initially clean Ge(100)-p(2×2) (asymmetric dimers) with 0.8 O/nm² added, recoil ejection of O from the surface, one trajectory with 7.036 eV imparted along the outward normal to the topmost atom, O, held to the surface by 2 O-Ge bonds, 1.28 nm² surface cell at 0 K
functional: r2SCAN molecular dynamics
local moment μ_O (within atomic spheres, t = 82.37 fs): 1.43 μB

initially clean Al(111) surface with O at a coverage of 10.9 × 10¹⁴ cm⁻², recoil ejection of O from the surface, 10.81 eV O recoil perpendicular to and away from the surface, site 0.02 Å below the outermost atom, 3 O–Al surface bonds, cell area 0.83 nm², 0 K, one run
functional: r2SCAN molecular dynamics
local moment μ_O (within atomic spheres, t = 4.82 fs): 0.00 μB
local moment μ_O (within atomic spheres, t = 10.29 fs): 0.00 μB
local moment μ_O (within atomic spheres, t = 15.91 fs): 0.59 μB
local moment μ_O (within atomic spheres, t = 24.4 fs): 0.99 μB
local moment μ_O (within atomic spheres, t = 34.61 fs): 1.14 μB
local moment μ_O (within atomic spheres, t = 44.48 fs): 1.23 μB